Relaxed structures from a DFT study of the aqueous equilibrium [Mg(H2O)6]²⁺ + C10H12N2O8⁴⁻ ⇌ [Mg(C10H12N2O8)(H2O)]²⁻ + 5 H2O; ligand, in any protonation state: ethylenediaminetetraacetate

They can include metastable forms and fragments. Learned potentials proposed many of the starting structures.

A dissolved species (10 C, 12 H, 1 Mg, 2 N and 8 O atoms, charge -2, singlet), relaxed in B3LYP-D4 in a continuum of water:
33
pbc="F F F"
Mg -0.671 1.171 0.087
O -1.502 0.66 -1.722
C -0.759 0.189 -2.64
O -1.161 -0.182 -3.765
C 0.746 0.106 -2.36
N 1.124 0.306 -0.951
C 2.125 1.362 -0.785
C 1.498 2.766 -0.872
O 0.252 2.864 -0.612
O 2.243 3.727 -1.154
C 1.417 -0.96 -0.253
C 0.13 -1.724 0.062
N -0.77 -0.918 0.908
C -0.326 -0.846 2.309
C 0.386 0.457 2.691
O 0.302 1.432 1.879
O 0.979 0.493 3.791
C -2.196 -1.237 0.789
C -3.083 -0.008 1.067
O -2.551 1.142 0.906
O -4.271 -0.203 1.396
H 1.123 -0.858 -2.74
H 1.21 0.886 -2.984
H 2.565 1.286 0.221
H 2.952 1.286 -1.512
H 1.951 -0.723 0.678
H 2.083 -1.606 -0.854
H -0.398 -1.968 -0.869
H 0.389 -2.682 0.549
H -1.198 -0.916 2.978
H 0.329 -1.695 2.563
H -2.505 -2.067 1.446
H -2.411 -1.541 -0.247

A dissolved species (10 C, 14 H, 1 Mg, 2 N and 9 O atoms, charge -2, singlet), relaxed in B3LYP-D4 in a continuum of water:
36
pbc="F F F"
Mg -0.459 -0.134 1.168
O 1.335 -1.043 1.507
C 2.402 -0.389 1.271
O 3.559 -0.841 1.403
C 2.251 1.075 0.839
N 0.893 1.453 0.411
C 0.42 2.675 1.068
C -0.074 2.39 2.497
O -0.434 1.193 2.75
O -0.13 3.34 3.305
C 0.729 1.436 -1.053
C 0.719 0.011 -1.59
N -0.39 -0.828 -1.061
C -1.676 -0.429 -1.663
C -2.478 0.57 -0.826
O -2.133 0.726 0.389
O -3.446 1.143 -1.37
C -0.061 -2.234 -1.364
C -1.048 -3.328 -0.931
O -0.917 -4.429 -1.52
O -1.901 -3.107 -0.019
H 2.539 1.674 1.717
H 2.993 1.295 0.053
H 1.184 3.47 1.09
H -0.447 3.067 0.516
H 1.544 1.99 -1.553
H -0.208 1.952 -1.302
H 0.669 0.046 -2.694
H 1.666 -0.485 -1.338
H -2.327 -1.309 -1.762
H -1.538 -0.021 -2.679
H 0.105 -2.363 -2.449
H 0.894 -2.474 -0.87
O -1.51 -1.648 2.062
H -1.692 -2.265 1.282
H -1.031 -2.179 2.715

A dissolved species (10 C, 14 H, 1 Mg, 2 N and 9 O atoms, charge -2, singlet), relaxed in B3LYP-D4 in a continuum of water:
36
pbc="F F F"
Mg 0.691 -0.25 1.028
O 1.582 1.041 2.367
C 1.298 2.28 2.255
O 1.648 3.169 3.059
C 0.419 2.682 1.059
N 0.492 1.691 -0.019
C 1.706 1.84 -0.84
C 2.488 0.539 -1.067
O 2.223 -0.444 -0.302
O 3.364 0.535 -1.957
C -0.735 1.566 -0.825
C -0.793 0.222 -1.539
N -0.789 -0.957 -0.63
C -2.097 -1.112 0.034
C -2.206 -0.401 1.384
O -1.121 -0.053 1.95
O -3.345 -0.243 1.871
C -0.466 -2.136 -1.459
C -0.405 -3.516 -0.785
O -0.16 -3.62 0.455
O -0.574 -4.495 -1.552
H -0.613 2.727 1.437
H 0.69 3.697 0.723
H 1.475 2.297 -1.816
H 2.408 2.52 -0.334
H -1.6 1.693 -0.161
H -0.794 2.364 -1.588
H 0.071 0.128 -2.212
H -1.693 0.198 -2.18
H -2.27 -2.174 0.257
H -2.924 -0.784 -0.619
H 0.527 -1.975 -1.906
H -1.181 -2.22 -2.296
O 1.173 -2.013 1.95
H 0.653 -2.684 1.398
H 0.855 -2.112 2.859

A dissolved species with 12 outer waters (10 C, 36 H, 1 Mg, 2 N and 20 O atoms, charge -2, singlet), relaxed in B3LYP-D4 in a continuum of water:
69
pbc="F F F"
Mg 0.201 -0.23 -0.023
O 1.371 -1.899 0.139
C 2.452 -1.763 0.805
O 3.393 -2.585 0.809
C 2.623 -0.469 1.615
N 1.346 0.211 1.854
C 0.594 -0.381 2.973
C -0.824 -0.823 2.621
O -1.152 -0.848 1.394
O -1.581 -1.166 3.561
C 1.423 1.684 1.931
C 0.097 2.33 1.525
N -0.278 1.953 0.147
C 0.521 2.648 -0.876
C 1.631 1.796 -1.487
O 1.637 0.557 -1.246
O 2.473 2.372 -2.228
C -1.714 1.994 -0.144
C -2.118 0.949 -1.193
O -1.338 -0.049 -1.35
O -3.204 1.098 -1.792
H 3.269 0.181 1.006
H 3.171 -0.694 2.545
H 1.107 -1.285 3.336
H 0.542 0.31 3.829
H 1.69 2.019 2.949
H 2.225 2.021 1.261
H -0.704 2 2.2
H 0.183 3.426 1.632
H 0.964 3.574 -0.475
H -0.124 2.952 -1.714
H -2.06 2.99 -0.467
H -2.277 1.732 0.766
O -0.875 -1.042 6.203
H -1.105 -1.059 5.242
H -1.27 -0.223 6.535
O -2.201 -2.569 -2.086
H -2.638 -2.807 -1.25
H -1.91 -1.643 -1.924
O -4.961 -0.759 -0.641
H -4.398 -0.155 -1.171
H -4.329 -1.421 -0.274
O 1.545 -3.101 -2.345
H 2.374 -3.602 -2.183
H 1.395 -2.674 -1.47
O 3.84 -4.304 -1.273
H 3.683 -3.7 -0.503
H 4.688 -4.018 -1.645
O -3.215 -2.5 0.656
H -3.732 -2.482 1.49
H -2.454 -1.909 0.874
O -5.114 0.576 1.762
H -4.359 1.185 1.761
H -5.093 0.154 0.865
O 2.44 5.054 -2.739
H 2.952 5.465 -2.027
H 2.434 4.089 -2.516
O -4.261 -1.717 3.167
H -3.308 -1.521 3.33
H -4.604 -0.895 2.75
O 1.935 -1.142 -4.25
H 1.816 -1.826 -3.546
H 2.71 -0.602 -3.969
O 4.034 0.532 -3.478
H 4.438 0.965 -4.245
H 3.504 1.241 -3.027
O -0.1 0.706 -4.38
H -0.019 1.067 -5.274
H 0.62 0.029 -4.322

A dissolved species with 12 outer waters (10 C, 38 H, 1 Mg, 2 N and 21 O atoms, charge -2, singlet), relaxed in B3LYP-D4 in a continuum of water:
72
pbc="F F F"
Mg 0.521 -0.2 0.247
O 2.361 -1.036 0.244
C 3.418 -0.405 -0.083
O 4.553 -0.924 -0.16
C 3.306 1.102 -0.337
N 1.97 1.584 -0.701
C 1.592 2.8 0.011
C 1.094 2.504 1.419
O 0.952 1.299 1.751
O 0.812 3.491 2.159
C 1.789 1.715 -2.152
C 1.664 0.362 -2.829
N 0.559 -0.418 -2.263
C -0.761 0.099 -2.634
C -1.488 0.907 -1.559
O -1.062 0.885 -0.369
O -2.528 1.532 -1.907
C 0.698 -1.849 -2.503
C 0 -2.666 -1.424
O -0.13 -3.904 -1.588
O -0.389 -2.036 -0.394
H 3.62 1.567 0.611
H 4.061 1.388 -1.09
H 2.406 3.546 0.064
H 0.758 3.284 -0.517
H 2.625 2.274 -2.615
H 0.877 2.303 -2.33
H 1.54 0.516 -3.918
H 2.591 -0.213 -2.695
H -1.442 -0.734 -2.87
H -0.714 0.716 -3.547
H 0.327 -2.165 -3.496
H 1.763 -2.121 -2.46
O -0.283 -0.997 2.084
H -0.835 -1.808 2.09
H 0.391 -1.147 2.785
O -3.049 3.672 -0.117
H -2.866 3.027 -0.835
H -3.044 3.092 0.678
O 1.751 -1.749 3.804
H 1.456 -2.24 4.586
H 1.98 -2.442 3.134
O -4.382 0.344 -0.044
H -4.027 0.756 0.768
H -3.885 0.8 -0.754
O -1.197 2.795 3.835
H -0.878 2.128 4.461
H -0.398 3.043 3.298
O -1.985 -3.234 2.188
H -2.588 -2.888 1.484
H -2.531 -3.359 2.979
O 0.009 -4.852 1.026
H -0.711 -4.371 1.488
H -0.103 -4.591 0.08
O 2.281 -3.387 1.668
H 1.475 -3.907 1.428
H 2.276 -2.592 1.082
O -0.917 5.292 0.781
H -1.62 4.706 0.423
H -0.302 4.694 1.254
O -3.133 -2.17 -0.034
H -3.556 -1.28 -0.02
H -2.187 -2.016 -0.249
O -2.658 1.669 1.778
H -1.995 1.382 1.111
H -2.146 2.017 2.546
O -3.568 1.347 -4.432
H -4.458 1.72 -4.351
H -3.184 1.413 -3.523
O 4.81 -3.621 0.402
H 4.742 -2.662 0.176
H 3.969 -3.785 0.876

A dissolved species with 12 outer waters (10 C, 38 H, 1 Mg, 2 N and 21 O atoms, charge -2, singlet), relaxed in B3LYP-D4 in a continuum of water:
72
pbc="F F F"
Mg -0.431 -0.334 0.594
O 1.055 -1.663 1.003
C 2.291 -1.409 0.872
O 3.202 -2.242 1.108
C 2.716 -0.033 0.364
N 1.653 0.976 0.284
C 1.541 1.555 -1.05
C 0.859 0.603 -2.021
O 0.167 -0.332 -1.526
O 0.991 0.831 -3.254
C 1.762 2 1.331
C 1.368 1.444 2.687
N -0.002 0.91 2.682
C -1.012 1.973 2.623
C -1.457 2.339 1.208
O -1.414 1.426 0.327
O -1.887 3.497 0.988
C -0.234 -0.007 3.795
C -1.289 -1.06 3.469
O -1.528 -1.258 2.233
O -1.818 -1.693 4.407
H 3.553 0.315 0.991
H 3.146 -0.212 -0.635
H 0.906 2.452 -1.006
H 2.514 1.87 -1.468
H 2.789 2.406 1.394
H 1.11 2.842 1.06
H 2.049 0.626 2.962
H 1.488 2.236 3.452
H -1.932 1.632 3.125
H -0.68 2.883 3.152
H -0.503 0.511 4.733
H 0.692 -0.568 3.994
O -2.019 -1.394 -0.355
H -2.374 -1.31 -1.269
H -2.412 -2.195 0.035
O -2.487 -3.577 1.358
H -2.215 -2.767 1.871
H -3.226 -3.976 1.839
O -1.443 -2.588 -4.313
H -0.814 -2.848 -3.597
H -1.005 -1.815 -4.748
O -0.292 -0.303 -5.327
H -1.002 0.32 -5.541
H 0.151 0.085 -4.524
O -0.726 4.734 -1.285
H -0.761 4.126 -2.056
H -1.173 4.253 -0.558
O -2.773 1.596 -2.07
H -2.304 1.54 -1.204
H -2.879 0.668 -2.369
O 0.05 -4.116 0.29
H -0.861 -4.122 0.652
H 0.422 -3.259 0.609
O -3.11 -1.089 -2.84
H -2.557 -1.675 -3.429
H -4.013 -1.438 -2.882
O 2.475 -4.873 1.62
H 1.58 -4.878 1.227
H 2.762 -3.939 1.48
O -1.178 5.617 2.572
H -1.298 6.381 1.989
H -1.443 4.84 2.021
O 0.393 -2.972 -2.287
H 0.334 -2.022 -2.031
H 0.192 -3.458 -1.457
O -0.929 2.995 -3.506
H -0.162 2.393 -3.54
H -1.628 2.454 -3.057
O 5.855 -1.613 0.865
H 6.312 -2.458 0.987
H 4.894 -1.833 0.947
